Calculated properties

compound & symmetry & case & theory & result \\
\hline
B3 BeS & - & +2% biaxial strain in the (110) plane, other dimensions held & HSE06 hybrid DFT & theoretical E$_{g}$ (direct) 6.500 eV; E$_{strained}$ − E$_{unstrained}$ 8.575 meV/atom; mean in-plane normal stress in the tension-positive convention 4.616 GPa \\
cristobalite-type AlO$_{4}$P & I$\bar{4}$, #82 & -1% biaxial strain in the (001) plane & r2SCAN meta-GGA & theoretical E$_{g}$ (direct) 6.538 eV \\
ordered AgCl$_{0.75}$Br$_{0.25}$ & I$\bar{4}$2m, #121 & - & HISS & theoretical E$_{g}$ (direct) 3.235 eV \\
InGaB2N4 & I-42m & - & GGA-PBEsol & theoretical E$_{g}$ (direct) 1.946 eV \\